DFT results

Compound & Symmetry & Method & Result \\
\hline
C12H14B2F8N2 & P21/c, No. 14 & r²SCAN+rVV10 shifted to the HSE06 gap & refractive index at 589 nm at 49° to the c axis 1.71; real part of the refractive index for E ∥ b at 589 nm 1.72; refractive index at 589 nm in a direction 36° from the a axis 1.78 \\
C14H10Cl3NO4 & C2, No. 5 & r²SCAN+rVV10 & 2p orbital population per C atom (occupied states) 2.6; C 2p-band center vs. VBM (occupied states) -5.01 eV; 1s orbital population per H atom (occupied states) 0.6; H 1s-band center vs. VBM (occupied states) -6.47 eV; 2p orbital population per O atom (occupied states) 4.7; O 2p-band center vs. VBM (occupied states) -3.55 eV \\